1. bare Mo(110), reaction MoCl5 → MoCl4* + Cl* at a full inhibitor layer of tris(dimethylamino)(methyl)silane (bound by SiMe(NMe2)3 → SiC5H15N2* + C2H6N*; 1.3 per nm²), less one molecule per cell,, 1.54 nm² cell, gas at 10 Pa: transition-state theory on rev-vdW-DF2//r²SCAN+rVV10 (remark: not checked against measurements; an upper limit; its electronic state is in doubt; other bonds change too; with estimated vibrations) log10 of the net turnover frequency in s⁻¹ at 250 °C, neglecting competing reactions 4.1, log10 of the net turnover frequency in s⁻¹ at 400 °C, neglecting competing reactions 4.1, log10 of the net turnover frequency in s⁻¹ at 550 °C, neglecting competing reactions 4.0
2. clean Ru(0001) surface, reaction SiMe3(OMe) → C4H11OSi* + H* (by C-H scission; SiMe3(OMe) = methoxytrimethylsilane), 1.01 nm² periodic slab, gas held at 10 Pa: transition-state theory on optB88-vdW//r²SCAN+rVV10 (remark: r2SCAN+rVV10 missed its lab check on sticking probabilities; assumes that the H is carried off) log10 of the net turnover frequency in s⁻¹ at 150 °C, neglecting competing reactions 3.3, log10 of the net turnover frequency in s⁻¹ at 250 °C, neglecting competing reactions 2.4, log10 of the net turnover frequency in s⁻¹ at 350 °C, neglecting competing reactions 1.8, log10 of the net turnover frequency in s⁻¹ at 450 °C, neglecting competing reactions 1.4
3. amorphous SiO2 with 4.1 OH per nm², reaction [C4H9O3P]H* + RuO4 → [C4H9O3P]ORuO2(OH)* at a full inhibitor layer of butylphosphonic acid (bound by BuPO3H2 + OH* → PC4H10O3* + H2O; 3.4 per nm²), 1.45 nm² cell, gas at 10 Pa: transition-state theory on optB88-vdW//r²SCAN+rVV10 (remark: not checked against measurements; one patch of a glass that a learned potential made; the slab has a lower form; with estimated vibrations) log10 of the net turnover frequency in s⁻¹ at 150 °C, neglecting competing reactions -5.0, log10 of the net turnover frequency in s⁻¹ at 250 °C, neglecting competing reactions -3.9, log10 of the net turnover frequency in s⁻¹ at 350 °C, neglecting competing reactions -3.9
4. amorphous Si₃N₄ film surface with NH₂ and NH site densities of 4.3 and 4.3 nm⁻², respectively, reaction Mo(CO)6 → MoC6O6(NH2)* (in which the surface's Si-N bond parts, with what it took from the surface in brackets) at a full inhibitor layer of hexafluoroacetylacetone (enol) (bound by Hhfac + NH2* → C5HO2F6* + NH3; 1.7 per nm²), less one molecule per cell,, 1.16 nm² periodic slab, gas held at 10 Pa: transition-state theory on ωB97M-V//r²SCAN+rVV10 (remark: not checked against measurements; its edge-sharing tetrahedra may be unusually reactive; one patch of a glass that a learned potential made; the slab has a lower form; with estimated vibrations) log10 of the net turnover frequency in s⁻¹ at 150 °C, neglecting competing reactions -13.7, log10 of the net turnover frequency in s⁻¹ at 250 °C, neglecting competing reactions -11.5, log10 of the net turnover frequency in s⁻¹ at 350 °C, neglecting competing reactions -10.3
5. clean Cu(111) surface, reaction Ru(EtCp)2 → C14H17Ru* + H* (by C-H scission; Ru(EtCp)2 = bis(ethylcyclopentadienyl)ruthenium) at a full inhibitor layer of butanethiol (bound by BuSH → C4H9S* + ½ H2; 6.1 per nm²), less one molecule per cell,, 1.48 nm² periodic slab, gas held at 10 Pa: transition-state theory on rev-vdW-DF2//r²SCAN+rVV10 (remark: not checked against measurements; an unconfirmed saddle; assumes that the H is carried off; with estimated vibrations) log10 of the net turnover frequency in s⁻¹ at 150 °C, neglecting competing reactions -22.1, log10 of the net turnover frequency in s⁻¹ at 250 °C, neglecting competing reactions -18.0, log10 of the net turnover frequency in s⁻¹ at 350 °C, neglecting competing reactions -15.1
6. bare TiN(100) slab, reaction [C2H5O]* + Mo(PhEt)2 → [C2H5O]Mo(PhEt)* + PhEt (Mo(PhEt)2 = bis(ethylbenzene)molybdenum) at a full inhibitor layer of ethanol (bound by EtOH → C2H5O* + ½ H2; 6.7 per nm²), 1.78 nm² periodic slab, gas held at 10 Pa: transition-state theory on optB88-vdW//r²SCAN+rVV10 (remark: not checked against measurements; a by-product's leaving isn't counted; a spectator ligand has slipped on or left its metal; from a constrained structure, not a true saddle; its electronic state is in doubt; other bonds change too; with estimated vibrations) log10 of the net turnover frequency in s⁻¹ at 150 °C, neglecting competing reactions -33.3, log10 of the net turnover frequency in s⁻¹ at 250 °C, neglecting competing reactions -27.3, log10 of the net turnover frequency in s⁻¹ at 350 °C, neglecting competing reactions -23.1
7. clean W(110) surface, reaction HfCp(NMe2)3 → C11H22HfN3* + H* (by C-H scission; HfCp(NMe2)3 = (cyclopentadienyl)tris(dimethylamido)hafnium) at a full inhibitor layer of butanethiol (bound by BuSH → C4H9* + S* + ½ H2; 2.7 per nm²), 1.48 nm² periodic slab, gas held at 10 Pa: transition-state theory on r²SCAN+rVV10 (remark: not checked against measurements; an unconfirmed saddle; assumes that the H is carried off; the inhibitors move aside, over an unknown barrier; with estimated vibrations) log10 of the net turnover frequency in s⁻¹ at 150 °C, neglecting competing reactions -13.4, log10 of the net turnover frequency in s⁻¹ at 250 °C, neglecting competing reactions -12.2, log10 of the net turnover frequency in s⁻¹ at 350 °C, neglecting competing reactions -11.4
8. a-HfO₂ (6.7 OH/nm²), reaction MoO2Cl2 → MoO2Cl* + Cl* at a full inhibitor layer of acetylacetone (enol) (bound by Hacac + OH* → C5H7O2* + H2O; 3.3 per nm²), less one molecule per cell,, 1.19 nm² periodic slab, gas held at 10 Pa: transition-state theory on ωB97M-V//r²SCAN+rVV10 (remark: not checked against measurements; from a constrained structure, not a true saddle; one patch of a glass that a learned potential made; the product can fall back, so it assumes a further step that takes 1 s; the top may be a constrained point on the way into the layer; with estimated vibrations) log10 of the net turnover frequency in s⁻¹ at 250 °C, neglecting competing reactions -2.2, log10 of the net turnover frequency in s⁻¹ at 400 °C, neglecting competing reactions -3.6, log10 of the net turnover frequency in s⁻¹ at 550 °C, neglecting competing reactions -5.4
9. a-Al₂O₃ (7.2 OH/nm²), reaction O-H* + Mo(NMe2)4 → O-Mo(NMe2)3* + HNMe2 (Mo(NMe2)4 = tetrakis(dimethylamido)molybdenum) at a full inhibitor layer of acetylacetone (enol) (bound by Hacac + OH* → C5H7O2* + H2O; 3.6 per nm²), less one molecule per cell,, 1.11 nm² periodic slab, gas held at 10 Pa: transition-state theory on rev-vdW-DF2//r²SCAN+rVV10 (remark: not checked against measurements; one patch of a glass that a learned potential made; the slab has a lower form; with estimated vibrations) log10 of the net turnover frequency in s⁻¹ at 150 °C, neglecting competing reactions -26.4, log10 of the net turnover frequency in s⁻¹ at 250 °C, neglecting competing reactions -22.3, log10 of the net turnover frequency in s⁻¹ at 350 °C, neglecting competing reactions -19.6